Simulation summary

r²SCAN gives Sc_Hf in HfSiO₄ [No. 141] a minimum Sc–O interatomic distance in charge state 0 of 2.05 Å and an off-center displacement of Sc (charge state 0) of 0.13 Å.